First-principles data

α-Al$_{2}$O$_{3}$ (R$\bar{3}$c), (La$_\text{Al}$–Vac$_\text{Al}$) defect complex by HSE (remark: La_Al–v_Al(-3) may not be converged; La_Al–v_Al can rearrange into a lower defect; v_Al can rearrange into a lower defect) → E$_{bind}$ (E$_{F}$ = E$_{v}$ + E$_{g}$/2, energy released on pairing) 0.76 eV, E$_{bind}$ (n-type limit, E$_{F}$ = E$_{c}$, energy released on pairing) 0.76 eV
wurtzite AlN (P63mc), Be on Al's site next to Ca on Al's site by HSE (remark: the host may rearrange around Be_Al–Ca_Al(+2)) → E$_{bind}$ (p-type limit, E$_{F}$ = E$_{v}$, energy released on pairing) 1.01 eV
hexagonal GaN, (Sn$_\text{Ga}$–Sn$_\text{Ga}$) defect complex by HSE → E$_{bind}$ (Sn$_\text{Ga}^{+}$ + Sn$_\text{Ga}^{+}$ -> (Sn$_\text{Ga}$-Sn$_\text{Ga}$)$^{2+}$, energy released on pairing) -0.50 eV, E$_{bind}$ (Sn$_\text{Ga}^{+}$ + Sn$_\text{Ga}^{+}$ + e⁻ -> (Sn$_\text{Ga}$-Sn$_\text{Ga}$)$^{+}$, energy released on pairing) -0.37 eV
beta-Ga2O3 (C2/m), Si on Ga's site next to a vacancy of O by HSE (remark: Si_Ga–v_O(+3) has rearranged away from the named sites) → E$_{bind}$ (Si$_\text{Ga}^{+}$ + Vac$_\text{O}^{2+}$ -> (Si$_\text{Ga}$-Vac$_\text{O}$)$^{3+}$, energy released on pairing) -0.53 eV
4H-SiC (P63mc), F on C's site next to interstitial F by HSE → E$_{bind}$ (p-type limit, E$_{F}$ = E$_{v}$, energy released on pairing) 3.09 eV, E$_{bind}$ (E$_{F}$ = E$_{v}$ + E$_{g}$/2, energy released on pairing) 4.05 eV, E$_{bind}$ (n-type limit, E$_{F}$ = E$_{c}$, energy released on pairing) 1.80 eV, E$_{bind}$ (neutral defects, energy released on pairing) 5.06 eV
monoclinic HfO$_{2}$ (P2$_{1}$/c), (Sn$_\text{Hf}$–Sr$_\text{Hf}$) defect complex by r²SCAN → E$_{bind}$ (Sn$_\text{Hf}^{0}$ + Sr$_\text{Hf}^{2-}$ -> (Sn$_\text{Hf}$-Sr$_\text{Hf}$)$^{2-}$, energy released on pairing) 0.17 eV
2H-MoS2 (P63/mmc), F on S's site next to a vacancy of S by HSE (remark: F_S–v_S(+1) has its parts in two layers) → E$_{bind}$ (p-type limit, E$_{F}$ = E$_{v}$, energy released on pairing) 0.01 eV
monoclinic ZrO$_{2}$ (P2$_{1}$/c), (Ge$_\text{Zr}$–Vac$_\text{Zr}$) defect complex by PBE0 (remark: Ge_Zr–v_Zr(-6) may not be converged; v_Zr can rearrange into a lower defect) → E$_{bind}$ (Ge$_\text{Zr}^{2-}$ + Vac$_\text{Zr}^{4-}$ -> (Ge$_\text{Zr}$-Vac$_\text{Zr}$)$^{6-}$, energy released on pairing) -0.72 eV